DFT results

KBa3F6 (R-3m, No. 166), ion: K, by: vacancy, directions: 1
functional: rev-vdW-DF2 (on a learned potential's structures, which DFT didn't relax again where its forces were small, with any size correction from that potential's own relaxations)
migration barrier for K by vacancies: 0.62 eV